{"formula": "CuNiSbS3", "sg": "P212121", "case": "(010) surface, 11.1 Å film", "xc": "SOGGA", "electron affinity (EA) [eV]": 4.79}
{"formula": "Mg2STe", "sg": "I-42d", "case": "(110) face, 8.6 Å film", "xc": "TPSS", "electron affinity (EA) [eV]": 3.02}
{"formula": "In2SeS", "sg": "Pmn21", "case": "(110) face, 3.8 Å film", "xc": "vdW-DF3-opt1", "electron affinity (EA) [eV]": 4.84}
{"formula": "Sb2SSeTe", "case": "freestanding sheet", "xc": "DFT-PBEsol", "remark": "doubtful", "electron affinity (EA) [eV]": 4.93}
{"formula": "NaBi3O4Br2", "sg": "Amm2", "case": "(110) surface, 7.8 Å film", "xc": "r2SCAN+D4", "electron affinity (EA) [eV]": 2.84}
{"formula": "MgZnS2", "sg": "Pnma", "case": "(001) face, 13.7 Å film", "xc": "r2SCAN+D3(BJ)", "electron affinity (EA) [eV]": 3.03}
{"formula": "Cs2VF4", "sg": "I4/mmm", "case": "(100) face, 8.5 Å film", "xc": "DFT-r2SCAN", "remark": "not the ground state", "electron affinity (EA) [eV]": 0.47}
{"formula": "Sc4GeTe4", "sg": "C2/m", "case": "(110) face, 15.1 Å film", "xc": "DFT-HSE06", "electron affinity (EA) [eV]": 4.17}
{"formula": "NdY3S6", "sg": "P21/m", "case": "(010) face, 5.9 Å film", "xc": "DFT-HSE06", "electron affinity (EA) [eV]": 3.24}
{"formula": "CdSn2S3", "sg": "Imm2", "case": "sheet, 2 layers", "xc": "rVV10", "electron affinity (EA) [eV]": 4.03}
{"formula": "Mg2Sn2GeO8", "sg": "C2/m", "case": "(100) face, 15.0 Å film", "xc": "DFT (LDA)", "electron affinity (EA) [eV]": 3.89}
{"formula": "Cu2HgGeS3Se", "sg": "Cm", "case": "(010) face, 11.7 Å film", "xc": "TM", "electron affinity (EA) [eV]": 4.78}
{"formula": "Cd2HgS3", "sg": "P3m1", "case": "(11-20) face, 8.3 Å film", "xc": "PBE0@PBE", "electron affinity (EA) [eV]": 4.00}
{"formula": "MgHgZnTe3", "sg": "Cm", "case": "(010) surface, 6.7 Å film", "xc": "BEEF-vdW", "electron affinity (EA) [eV]": 3.91}
{"formula": "Mn2Ag2AlS6", "sg": "C2/m", "case": "(110) face, 9.7 Å film", "xc": "DFT-HSE06", "remark": "doubtful", "electron affinity (EA) [eV]": 5.49}
{"formula": "Hf5SSe8Te", "sg": "Cm", "case": "freestanding sheet, 2 layers", "xc": "HSE06+D3", "electron affinity (EA) [eV]": 4.83}